compound, space group, case, method, remark, result
Si4C, C2, "neutral C vacancy, 40-atom cell, Si-rich", DFT (PBEsol), doubtful: the cell isn't fully relaxed, defect formation energy 2.15 eV
tetragonal Bi4Ni(100) surface, P4/nbm, film thickness 13.0 Å, DFT (PBEsol), doubtful, average DOS within approximately ±0.2 eV of the Fermi level 0.556 states/eV per atom